Computed values

ωB97M-V/SMD//B3LYP-D4 run on the aqueous oxidation of the Si-Si bond of SiH2(SiH3)-SiH3 (a cluster model of silicon) by H2O2 with H3O⁺, 3 further explicit waters, etchant at 1 mol/L, its parts already together, one-step oxidation (remark: this method missed its lab check) finished: electronic energy of the transition state relative to the separated reactants (2 Si-O bonds form, Si-Si breaks, O-O breaks and 2 H transfers) = 78.8 kJ/mol
HSE run on zinc blende GaAs [No. 216], Sn–vacancy complex (Sn_Ga–V_As), charge +1, spin 1/2, about Cs symmetry, nucleus: Sn with 3 As at 2.71 to 2.73 Å, part of the defect, 3.32 Å from the atom with the most spin (remark: this charge is never the stable one) finished: spin density integrated over the atom's Voronoi cell = 0.088 electrons, s-orbital spin population in the atom's PAW sphere = 0.053 electrons, p-projected spin magnetization within the atom's PAW sphere = 0.008 electrons, d-orbital spin population in the atom's PAW sphere = 0.006 electrons
HSE run on diamond cubic Si, S–H complex (S_Si–H_i), in its lowest form at each charge finished: change in defect formation energy at -1.5% volumetric strain under hydrostatic deformation, charge state +1, Fermi level at the VBM = 45 meV, change in defect formation energy at +1.5% volumetric strain under hydrostatic deformation, charge state +1, Fermi level at the VBM = -47 meV, formation energy relative to the unstrained crystal at -2% biaxial strain in the (001) plane, most stable orientation, defect charge +1, Fermi energy at the valence band edge = 154 meV, formation energy relative to the unstrained crystal at +2% biaxial strain in the (001) plane, most stable orientation, defect charge +1, Fermi energy at the valence band edge = 74 meV, strain-induced shift in formation energy for the lowest-energy defect orientation, uniaxial stress along [110], -1% strain, q = +1, EF = E_VBM = 66 meV, strain-induced shift in formation energy for the lowest-energy defect orientation, uniaxial stress along [110], +1% strain, q = +1, EF = E_VBM = -6 meV
r2SCAN+rVV10 run on diamond(111) fully terminated by H, one per top-layer C atom, etch step (*C)3CH + Cl(g) → (*C)3C• + HCl(g) (Cl• taking H), 0.88 nm² cell (remark: not checked against measurements; the gas has taken charge in one state, which semilocal DFT tends to put too low; without the halogen atom's spin-orbit coupling) finished: adsorption energy before reaction (negative if bound) = -1.23 eV
r2SCAN+rVV10 with HSE06 band edges + a hydrogenic model with r2SCAN's band mass run on rhombohedral Bi2Se3, C dopant on a Bi site (C_Bi), in the growth that favours it most, with chemical potentials relative to the elements of 0 eV for C and -1.09 eV for Bi (remark: not checked against measurements) finished: formation energy at the VBM for charge state 0 = 3.56 eV
ωB97X-D3(BJ) run on abstraction BCl3(g) + GeH3(g) → BCl2(g) + GeH3Cl(g) finished: ΔS of reaction at 1 bar and 298 K = 14.8 J/(mol K), reaction zero-point energy change ΔE_ZPE = 3.4 kJ/mol
RPBE run on Sn at the coincidence boundary between Mo (110) and 3C-SiC (111) terminated by Si, one solute atom per 0.84 nm², matched at 6:5 surface cells, rotated by 19.5°, SiC strained by 2.3% and 0.2% (remark: the same calculation in r2SCAN missed its lab check; an idealized interface, with no sites tried inside the SiC; includes a transfer of charge that parted faces wouldn't have) finished: Rice-Wang ΔW_sep per solute, solute retained on the cleaved SiC surface (< 0 embrittling) = -2.23 eV
r2SCAN ΔSCF on r2SCAN+rVV10 geometries run on bare (111) slab of bixbyite-phase Y2O3, O atom (bonded to Mo) of intact adsorbed MoO2Cl2, coverage 0.52 per nm² (remark: its lab check passed, but had no case like this; partly dissociated, with a bond stretched by over 18%; at best metastable, as a reacted form is lower) finished: initial-state contribution to the substrate-referenced oxygen 1s binding-energy shift = 2.52 eV
rev-vdW-DF2 run on bare AlN(10-10), ordered monolayer of the amine C8H19N (R-NH2 → RNH2*, R = octyl), 4.32 molecules per nm², 2 per cell (remark: protons moved, so the layer isn't quite the equation's product) finished: number of gauche torsions along the tails, Ng = 0 per cell, average number of molecule–surface bonds = 1 per molecule, average N(molecule)–Al(surface) bond distance = 1.83 Å
HSE06-D3(BJ)//r2SCAN+rVV10 run on bare (001)-oriented monoclinic ZrO2 surface, etch step *OH + *OH → *O + H2O(g) (H2O forming from OH and a neighbouring OH; once the site has reacted with 2 HF), 1.07 nm² cell (remark: the surface is metastable, as it has a lower form) finished: computed band gap of the thin slab at the transition state, including surface states = 5.06 eV, computed post-step slab gap (thin slab, incl. surface states, free of gaseous products) = 5.06 eV, top of the slab's occupied states relative to vacuum at the end of the step, with any evolved gas removed = -8.30 eV, vacuum-aligned lowest unoccupied level of the product slab, free of gaseous products = -3.24 eV
LDA run on Cr-substituted GaN in the zinc blende structure, with a Cr cation site fraction of 8.33%, stress-free, one quasi-random Ga44Cr4N48 cell (remark: not checked against measurements) finished: ΔE relative to wurtzite = -9.3 meV per formula unit
ωB97X-D3(BJ) run on the reactant complex of the gas-phase protolysis MoBr4 + (CH3)2NNH2 → Mo(CH3N(CH3)NH)Br3 + HBr, triplet finished: S − ΣS(free reactants) at 298 K, 1 bar = -178.0 J/(mol K), Hirshfeld charge of the first reactant fragment = -0.47 e, net spin population on the first reactant fragment = 1.96